With rVV10, we obtain for Er incorporated on the Zr sublattice in monoclinic ZrTiSe$_4$ [#10] (1 in every 4 substituted) a lattice parameter a of 6.035 angstrom, a cell parameter along the b axis of 3.738 angstrom, a lattice constant c of 6.505 angstrom, a mean dopant-site bond length (CN = 6) of 2.808 angstrom and a ΔV$_{atom}$/V$_{atom}$ of 0.896 %.
Calculations on Ruddlesden-Popper strontium orthotitanate [#139] with PBEsol yield a calculated lowest direct band-gap energy E$_{dir}$ of 2.125 eV.
Calculations on a (001)-oriented tetragonal Ti$_6$CN$_2$ surface [#136] (9.1 Å thick film) with HSE06 yield a density of electronic states g(E) within roughly 0.2 eV on either side of the Fermi level of 0.489 states/eV per atom.
With r2SCAN, we obtain for the (10-10) surface of Pt3B2 [R-3c] (6.8 Å film) an average nearest-neighbor distance ⟨d$_{NN}$⟩ of 2.088 angstrom, a vertical distance between the film's topmost and bottommost nuclei of 5.663 angstrom and a minimum distance between any two atoms of 2.048 angstrom.
Calculations on a (001)-oriented tetragonal Li$_2$AuSn$_2$ surface [#141] (4.9 Å thick film) with PBEsol (remark: doubtful) yield a density of electronic states g(E) within roughly 0.2 eV on either side of the Fermi level of 0.630 states/eV per atom.
Calculations on neutral O in an interstitial position in orthorhombic La$_3$Zn$_2$Sn$_2$ [#71] (35-atom simulation cell) with r²SCAN+D3(BJ) yield a density of electronic states g(E) within roughly 0.4 eV on either side of the Fermi level of 0.691 states/eV per atom.
Calculations on neutral Se on the S site (site 2 of 7) in monoclinic HfSn$_3$S$_7$Se [#8] (relative to the pure elements, supercell of 24 atoms) with HSE06+D3(BJ) (remark: doubtful: it includes the strain energy of another functional's geometry) yield a formation energy E$_f$ of 0.30 eV.
With optB86b-vdW, we obtain for tetragonal WMoSi$_2$ [#99] (remark: doubtful: it includes the strain energy of another functional's geometry) a ΔE$_f$ of -0.31 eV atom⁻¹.
With r2SCAN, we obtain for cubic Hf$_4$Ta$_4$Mn$_7$Ru [#215] a ΔE$_f$ of -0.14 eV atom⁻¹.
Calculations on monoclinic HfZrSnS$_2$Se$_4$ [#8] with r²SCAN+D3(BJ) yield a reciprocal of the direction-averaged inverse hole effective mass of 0.295 m_0 and a formation energy referenced to the P3m1 phases of Hf$_2$SnS$_2$Se$_4$ and Zr$_2$SnS$_2$Se$_4$ of 0.333 meV atom⁻¹.
With PBEsol, we obtain for Sb incorporated on the vanadium sublattice (12-fold site) in tetragonal V$_5$S$_4$ [#87] (1 in every 15 substituted) a density of electronic states g(E) within roughly 0.4 eV on either side of the Fermi level of 0.726 states/eV per atom.
With PBEsol+D3(BJ), we obtain for a (100)-oriented tetragonal KAgSe surface [#129] (13.3 Å thick film) (remark: doubtful: it includes the strain energy of another functional's geometry) a specific surface energy of 0.71 J/m².
Calculations on a (110)-oriented monoclinic Sr$_5$N$_2$S$_2$ surface [#12] (13.4 Å thick film) with mTASK yield a valence band maximum below the vacuum level of 2.38 eV.
With PBEsol, we obtain for a (100)-oriented monoclinic Ba$_3$Pd$_7$In$_2$ surface [#12] (4.7 Å thick film) a specific surface energy of 0.91 J/m².
With r2SCAN, we obtain for the (0001) surface of Mg2Ga [P63/mmc] (7.2 Å film) a specific surface energy of 0.66 J/m².
With PBEsol, we obtain for a (110)-oriented tetragonal Sc$_5$CoGa$_4$ surface [#123] (4.5 Å thick film) a specific surface energy of 1.36 J/m².
With optPBE-vdW, we obtain for the (110) surface of MnCo4Al5 [P4/mmm] (4.0 Å film) a net magnetization of 0.38 μB per atom.
With r²SCAN+rVV10, we obtain for As incorporated on the O sublattice (next to 2 Zr) in Ruddlesden-Popper Ba$_2$ZrO$_4$ (1 in every 20 substituted) a total spin moment per cell of 1 μB and a maximum site-projected spin moment of 0.452 μB.
Calculations on orthorhombic CuAlSeTe [#24] with RS-DDH yield a calculated bandgap of 1.70 eV.
Calculations on P incorporated on the O sublattice (2-fold site) in orthorhombic NaCdVO$_4$ [#63] (1 in every 16 substituted) with r²SCAN+rVV10 (remark: doubtful: the result may have an error that comes from the set-up or the analysis) yield a maximum site-projected spin moment of 0.463 μB.
With PBEsol, we obtain for triclinic MgZn$_3$Cd$_6$S$_2$Te$_8$ [#1] (remark: doubtful: it relaxed to a cell whose proportions differ from the given one's by over 8%) a cell volume per atom of 29.9 Å³/atom.
Calculations on a (001)-oriented tetragonal K$_2$MgH$_4$ surface [#139] (20.1 Å thick film) with r2SCAN yield a valence band maximum below the vacuum level of 3.80 eV.
With r2SCAN, we obtain for Ag incorporated on the Ca sublattice in orthorhombic calcium orthostannate [#55] (1 in every 8 substituted) a substitutional energy of 6.85 eV.
With rev-vdW-DF2, we obtain for a neutral Zr vacancy (site 2 of 3) in Hf5Zr3C8 [P3m1] (48-atom cell) a density of electronic states g(E) within roughly 0.4 eV on either side of the Fermi level of 0.265 states/eV per atom.
Calculations on the (100) surface of Mg2CdZn2Se5 [Imm2] (6.2 Å film) with MACE-MPA-0 (machine-learned potential) yield a specific surface energy of 0.37 J/m².
With HSE06, we obtain for a (10$\bar{1}$0)-oriented hexagonal Ca$_3$CuIn$_3$Si$_2$ surface [#189] (18.7 Å thick film) a calculated bandgap of 0.00 eV.
Calculations on S incorporated on the Se sublattice (next to 1 Ga and 3 Zn) in monoclinic AgZn$_2$GaSe$_4$ [#6] (1 in every 16 substituted) with r2SCAN yield a substitutional energy of -0.07 eV.
With vdW-DF3-opt1, we obtain for fluorite-type PtSn$_2$ a calculated bandgap of 0.00 eV.
With r2SCAN, we obtain for PdAuAg6 [P-6m2] a density of electronic states g(E) within roughly 0.4 eV on either side of the Fermi level of 0.249 states/eV per atom.
Calculations on a (11$\bar{2}$0)-oriented rhombohedral MgCdHg$_2$Te$_4$ surface [#160] (6.9 Å thick film) with HSE06 yield an electron affinity (EA) of 3.68 eV.
With r2SCAN, we obtain for orthorhombic Hf$_2$ZrAlN [#36] a density of electronic states g(E) within roughly 0.4 eV on either side of the Fermi level of 0.484 states/eV per atom, a G$_{Hill}$ of 103.7 GPa, a Young's modulus E in the Hill approximation of 254.7 GPa, a formation energy referenced to the Cmcm phases of Hf$_3$AlN and Zr$_3$AlN of 0.125 meV atom⁻¹, a Poisson's ratio from the Hill-averaged bulk and shear moduli of 0.228 and a v$_L$ (polycrystal) of 5.539 km s⁻¹.
With HSE06, we obtain for orthorhombic CeIrGa$_3$ [#42] a calculated bandgap of 0.00 eV.